Al$_9$Ba$_2$Ir$_9$ (No. 129)
functional: r2SCAN+rVV10
ρ$_{calc}$: 11.12 g/cc
energy above the lowest-energy combination of other phases: 28 meV atom⁻¹
energy of cohesion: 6.21 eV per atom
density of states at the Fermi energy: 0.20 per eV per atom

AsCd$_2$ISb$_2$ (No. 15)
functional: r2SCAN+rVV10
ρ$_{calc}$: 6.08 g/cc
energy above the lowest-energy combination of other phases: 9 meV atom⁻¹
energy of cohesion: 2.37 eV per atom

F$_6$Ge$_2$Ni (No. 205)
functional: r2SCAN+U
ρ$_{calc}$: 3.61 g/cc
energy above the lowest-energy combination of other phases: 29 meV atom⁻¹

AlAsO$_6$Si (No. 102)
functional: DFT-r2SCAN
ρ$_{calc}$: 4.90 g/cc
energy above the lowest-energy combination of other phases: 62 meV atom⁻¹
energy of cohesion: 5.53 eV per atom

ordered inverse spinel dizinc stannate (No. 91)
functional: DFT-r2SCAN
ρ$_{calc}$: 6.42 g/cc
energy above the lowest-energy combination of other phases: 8 meV atom⁻¹
energy of cohesion: 4.24 eV per atom
experiment: Zn2SnO4 (spinel, Fd-3m): density 6.393 g/cm³ (X-ray density)

cubic antiperovskite GaNNi$_3$
functional: DFT-r2SCAN
ρ$_{calc}$: 8.21 g/cc
energy above the lowest-energy combination of other phases: 97 meV atom⁻¹
energy of cohesion: 4.48 eV per atom
density of states at the Fermi energy: 0.31 per eV per atom

CoMgO$_2$ (No. 83)
functional: r2SCAN+U
ρ$_{calc}$: 5.04 g/cc
energy above the lowest-energy combination of other phases: 3 meV atom⁻¹

Ir$_{22}$Nb$_7$Zn$_7$ (No. 47)
functional: DFT-r2SCAN
ρ$_{calc}$: 16.91 g/cc
energy above the lowest-energy combination of other phases: 49 meV atom⁻¹
energy of cohesion: 6.42 eV per atom
density of states at the Fermi energy: 0.34 per eV per atom

Au$_2$C$_3$Zr$_4$ (No. 164)
functional: DFT-r2SCAN
ρ$_{calc}$: 9.43 g/cc
energy above the lowest-energy combination of other phases: 21 meV atom⁻¹
energy of cohesion: 6.69 eV per atom
density of states at the Fermi energy: 0.22 per eV per atom

Hf$_3$Ru$_4$Si (No. 123)
functional: DFT-r2SCAN
ρ$_{calc}$: 12.76 g/cc
energy above the lowest-energy combination of other phases: 50 meV atom⁻¹
energy of cohesion: 6.92 eV per atom
density of states at the Fermi energy: 0.07 per eV per atom

Mn$_3$N (No. 129)
functional: DFT-r2SCAN
ρ$_{calc}$: 6.34 g/cc
energy above the lowest-energy combination of other phases: 14 meV atom⁻¹
energy of cohesion: 3.98 eV per atom
density of states at the Fermi energy: 0.46 per eV per atom

C15 Cr$_2$Nb
functional: DFT-r2SCAN
ρ$_{calc}$: 7.92 g/cc
energy above the lowest-energy combination of other phases: 151 meV atom⁻¹
energy of cohesion: 4.32 eV per atom
density of states at the Fermi energy: 0.99 per eV per atom
experiment: density 7.7 g/cm³ (C15, 298 K)